formula; space group; case; method; remark; highest phonon wavenumber at q = 0 (without LO–TO splitting) [cm⁻¹]
TaVSn2; I4mm; pressure: 1 GPa; PET-OMAD-S (machine-learned potential); without LO-TO splitting; 238
MoPt2; Immm; -1% uniaxial strain along [100]; PET-OMat-S (machine-learned potential); without LO-TO splitting; 178